Calculated properties

compound & method & shortest bond from adsorbate C to surface Cu [Å] & shortest bond from adsorbate O to surface Cu [Å] & C-H bond length within the adsorbate [Å] & C-C bond length within the adsorbate [Å] & longest C-O bond length within the adsorbate [Å] \\
\hline
CHC(O)O* on Cu(111) & rev-vdW-DF2 & 1.98 & 1.98 & 1.10 & 1.50 & 1.39 \\